[r2SCAN+U] tetragonal Rb2CuScF6 (I4/mmm), treated as non-magnetic: ΔHf = -3.17 eV atom⁻¹
[r2SCAN] EuW2Si2N (P4/mmm): ΔHf = -0.50 eV atom⁻¹
[PBE] LiSrAs (Pnma): ΔHf = -1.03 eV atom⁻¹
[r2SCAN+U] tetragonal Na2MnOF4 (P4/m): ΔHf = -2.61 eV atom⁻¹
[PBE] orthorhombic lithium permanganate (Cmcm): ΔHf = -1.50 eV atom⁻¹
[PBE] mitrofanovite Pt3Te4: ΔHf = -0.37 eV atom⁻¹
[r2SCANh] wurtz-stannite Cu2MgSiS4: ΔHf = -0.89 eV atom⁻¹
[r2SCAN+U] MnAuF5 (P-1): ΔHf = -1.99 eV atom⁻¹
[r2SCAN] orthorhombic vanadium tetrasulfide (Cccm): ΔHf = -0.64 eV atom⁻¹
[HSEsol] vacancy-ordered double perovskite cesium titanium bromide: ΔHf = -1.70 eV atom⁻¹; vs observed: formation enthalpy = -1553 kJ/mol, or -1.788 eV/atom
[PBE0] tetragonal CsSnF5 (P4/mmm): ΔHf = -2.78 eV atom⁻¹
[PBE] TaNb2Co2Si3 (Cmcm): ΔHf = -0.69 eV atom⁻¹
[r2SCAN] rhombohedral Be6CN3 (R-3): ΔHf = -0.70 eV atom⁻¹
[r2SCAN+U] monoclinic KCaMnO4 (Cm): ΔHf = -2.16 eV atom⁻¹
[r2SCAN] Sr2CoRuO6 (P1): ΔHf = -2.04 eV atom⁻¹
[r2SCAN] SrLaNiO4 (Cmcm): ΔHf = -2.65 eV atom⁻¹
[r2SCAN+rVV10] HgPtS2 (C2/m): ΔHf = -0.34 eV atom⁻¹
[r2SCAN+U] Li4Fe3O8 (C2): ΔHf = -1.71 eV atom⁻¹
[r2SCAN] monoclinic Ba2Pb(BO3)2 (C2/m): ΔHf = -2.63 eV atom⁻¹
[r2SCAN] triclinic K2UTcO6 (P-1): ΔHf = -2.41 eV atom⁻¹
[r2SCAN+rVV10] GeO2 (P41212): ΔHf = -1.78 eV atom⁻¹; vs observed: GeO2 (phase not stated): formation enthalpy = -551 kJ/mol (298 K)
[r2SCAN+rVV10] tetragonal Ag2LaAlS4 (I-42m): ΔHf = -1.22 eV atom⁻¹
[r2SCAN] rhombohedral TlHg(NO2)3 (R3): ΔHf = -0.31 eV atom⁻¹
[r2SCAN] tetragonal CrCo4Ga2Si (P4/mmm): ΔHf = -0.22 eV atom⁻¹